When one Ne atom in hydrogenated amorphous silicon, with 10% H (modelled as H12Si108) (at one cell's lowest site, centred 2.27 Å from the nearest atom of the undisturbed glass, closest contact Ne to H 2.35 Å) is calculated with rev-vdW-DF2 on r²SCAN+rVV10 geometries (remark: not checked against measurements; a learned potential made the glass), the solution energy (relative to the free gas, negative if bound) is 0.02 eV.
When a Cu-on-N substitution in orthorhombic MoN (Pnma) is calculated with PBEsol on r²SCAN geometries (remark: not checked against measurements; the perfect host can distort, which makes this less sure), the defect formation energy of dissolved Cu, chemical potentials set by bulk Cu and N$_{2}$ is 4.62 eV.
We ran rev-vdW-DF2 on r²SCAN+rVV10 geometries on one Ne atom in organosilicate glass (SiCOH) with two methyl groups to three Si (modelled as Si27C18O45H54) (at one cell's lowest site, centred 3.18 Å from the nearest atom of the undisturbed glass, closest contact Ne to H 3.13 Å) (remark: not checked against measurements; the glass is a bond-switching model) and found that its solution energy (relative to the free gas, negative if bound) is -0.11 eV.
We ran PBE0-D3(BJ) on r²SCAN+rVV10 geometries on one He atom in amorphous hydrogenated silicon nitride (SiN:H) with 20 atomic percent hydrogen (simulation cell Si$_{44}$N$_{62}$H$_{26}$) (lowest-energy interstitial site of one cell, centre 2.69 Å from the nearest pristine host atom, shortest contact with the host He···H 2.69 Å) (remark: not checked against measurements; the glass is a bond-switching model) and found that its solution energy (relative to the free gas, negative if bound) is -0.05 eV.
When Cu on Ni's site in NiAl (Pm-3m) is calculated with optB86b-vdW on r²SCAN geometries (remark: not checked against measurements), the defect formation energy of dissolved Cu, chemical potentials fixed by bulk Cu and bulk Ni is 0.80 eV.
When one H2 molecule in amorphous SiOCN with 11% H (modelled as Si40O40N18C10H14) (at one cell's lowest site, centred 2.33 Å from the nearest atom of the undisturbed glass, closest contact H to H 2.34 Å) is calculated with PBE0-D3(BJ) on r²SCAN+rVV10 geometries (remark: not checked against measurements; the glass is a bond-switching model), the solution energy (relative to the free gas, negative if bound) is -0.16 eV.
When interstitial Sn in amorphous Si$_{3}$N$_{4}$ (q = 0, ensemble mean over amorphous models, lowest-energy site in each) is calculated with HSE06 on r²SCAN geometries (remark: not checked against measurements; a learned potential made the glass; the guest binds to a flaw of the glass in some cells), the insertion energy relative to an isolated Sn atom is -1.07 eV.
We ran DD-PBE0 on r²SCAN geometries on interstitial Mo in amorphous Nb$_{2}$O$_{5}$ (q = 0, ensemble mean over amorphous models, lowest-energy site in each) (remark: not checked against measurements; a learned potential made the glass) and found that its insertion energy relative to an isolated Mo atom is -4.41 eV.
We ran DD-PBE0 on r²SCAN geometries on interstitial La in amorphous SiO$_{2}$ (q = 0, ensemble mean over amorphous models, lowest-energy site in each) (remark: not checked against measurements; a learned potential made the glass) and found that its insertion energy relative to an isolated La atom is -3.40 eV.
We ran RPBE on r²SCAN geometries on a Pt-on-N substitution in cubic HfN (Fm$\bar{3}$m) (remark: not checked against measurements) and found that its defect formation energy of dissolved Pt, chemical potentials set by bulk Pt and N$_{2}$ is 5.29 eV.
When a Br interstitial in cubic Rh (Fm$\bar{3}$m) (Br absorbed from Br$_{2}$ gas into its preferred site, coordinated to 6 Rh) is calculated with RPBE on rescaled r²SCAN geometries (remark: not checked against measurements; the small cell strains the interstitial, raising its energy), the solution energy E$_{sol}$ excluding zero-point energy is 6.83 eV and the impurity solution energy after r2SCAN zero-point correction is 6.87 eV.
When interstitial Rh in amorphous Ta$_{36}$Si$_{14}$N$_{50}$ (initially placed in the largest voids and relaxed, averaged over sites) is calculated with RPBE on r²SCAN geometries (remark: not checked against measurements; a learned potential made the glass; the glass settled further at some sites), the insertion energy relative to bulk Rh is -0.03 eV.
We ran r²SCAN+rVV10 on r²SCAN geometries on interstitial K in amorphous CaMgSi$_{2}$O$_{6}$ (in charge state +1, E$_{F}$ = (E$_{VBM}$ + E$_{CBM}$)/2, averaged over the most favourable site per cell) (remark: not checked against measurements; a learned potential made the glass) and found that its insertion energy relative to bulk K is -2.03 eV and its insertion energy relative to an isolated K atom is -2.95 eV.
We ran r²SCAN on r²SCAN+rVV10 geometries on one Xe atom in hydrogenated amorphous silicon carbide (a-SiC:H, 42 at.% H, Si$_{40}$C$_{44}$H$_{60}$ cell) (lowest-energy interstitial site of one cell, centre 1.5 Å from the nearest pristine host atom, shortest contact with the host Xe···H 2.42 Å) (remark: not checked against measurements; the glass is a bond-switching model) and found that its solution energy (relative to the free gas, negative if bound) is 1.56 eV.
When a W substitutional in cubic Cu (Fm$\bar{3}$m) is calculated with PBEsol on r²SCAN geometries (remark: not checked against measurements), the E$_{sol}$(W) vs. bulk W is 2.11 eV.
We ran r2SCAN on Sn on Si's site in WSi2 (I4/mmm) (remark: not checked against measurements; may not be converged with the cell's size) and found that its defect formation energy of dissolved Sn, chemical potentials fixed by bulk Sn and bulk Si is 2.29 eV.
We ran r2SCAN on an extra Bi atom in organosilicate glass (SiCOH) with two methyl groups to three Si (charge +1, Fermi level at mid-gap, mean over cells' lowest sites) (remark: not checked against measurements; the glass is a bond-switching model) and found that its insertion energy relative to bulk Bi is 2.79 eV and its insertion energy relative to an isolated Bi atom is 0.51 eV.
We ran RPBE on r²SCAN geometries on a Cu-on-Si substitution in orthorhombic NiSi (Pnma) (rich conditions defined by equilibrium with the elemental solids or by vacancy formation energies falling to zero, other intermetallic or compound phases disregarded) (remark: not checked against measurements) and found that its Cu impurity formation energy in the Ni-rich limit, referenced to bulk Cu is 0.00 eV and its Cu impurity formation energy in the Si-rich limit, referenced to bulk Cu is 0.92 eV.
We ran DD-PBE0 on r²SCAN geometries on an isolated Mg atom dissolved in a-SiO$_{2}$ (OH:Si = 1:6) (in charge state +1, E$_{F}$ = (E$_{VBM}$ + E$_{CBM}$)/2, averaged over the most favourable site per cell) (remark: not checked against measurements; the glass is a bond-switching model) and found that its insertion energy relative to an isolated Mg atom is -1.96 eV.
We ran RPBE on rescaled r²SCAN geometries on B trapped at a vacancy of Ti in TiAl (P4/mmm) (B next to 4 Ti and 8 Al, including the vacancy's formation, B taken from B2H6 with release of H2, removed Ti referred to the pure element) (remark: not checked against measurements; run without spin, though r2SCAN would give the crystal moments; it has a very soft mode at the vacancy, so its vibrations are rough) and found that its impurity solution energy after r2SCAN zero-point correction is 1.49 eV.
We ran optB86b-vdW on r²SCAN geometries on Pd on Al's site in CuAl2 (I4/mcm) (rich limits set by the pure elements or spontaneous vacancies, ignoring other compounds) (remark: not checked against measurements) and found that its Pd impurity formation energy in the Cu-rich limit, referenced to bulk Pd is -0.74 eV and its Pd impurity formation energy in the Al-rich limit, referenced to bulk Pd is -0.50 eV.
We ran PBE0-D3(BJ) on r²SCAN+rVV10 geometries on one Ne atom in low-density SiO$_{2}$ glass (lowest-energy interstitial site of one cell, centre 3.05 Å from the nearest pristine host atom, shortest contact with the host Ne···O 3.06 Å) (remark: not checked against measurements; the glass is a bond-switching model) and found that its solution energy (relative to the free gas, negative if bound) is -0.08 eV.
When a Ru-on-Ti substitution in tetragonal Ti$_{2}$N (P4$_{2}$/mnm) is calculated with optB86b-vdW on r²SCAN geometries (remark: not checked against measurements), the defect formation energy of dissolved Ru, chemical potentials fixed by bulk Ru and bulk Ti is 1.91 eV.
When an extra Cu atom in amorphous Ga2O3 (charge +1, Fermi level at mid-gap, mean over cells' lowest sites) is calculated with r2SCAN (remark: not checked against measurements; a learned potential made the glass; the glass settled further in some cells), the insertion energy relative to bulk Cu is -0.35 eV and the insertion energy relative to an isolated Cu atom is -4.25 eV.